WC predicts that MgRhPdZn in F-43m has a density of states N(E) averaged over approximately EF ± 0.2 eV of 0.306 states/eV per atom and a Fermi velocity averaged over the Fermi surface of 6.609 10⁵ m/s.
PBEsol gives the (1 1 1) facet of La-Ni-Sn compound La₆NiSn₂ in Fm-3m (17.6-Å-thick slab) a density of states N(E) averaged over approximately EF ± 0.2 eV of 1.134 states/eV per atom.
PBEsol predicts that a (0001) surface slab of Mn-Co compound Mn₃Co (~8 Å thick, outermost Co replaced by Ir) has a density of states N(E) averaged over approximately EF ± 0.2 eV of 1.152 states/eV per atom.
r²SCAN predicts that SrMgZnGe2 in I-4m2 has a density of states N(E) averaged over approximately EF ± 0.2 eV of 0.253 states/eV per atom.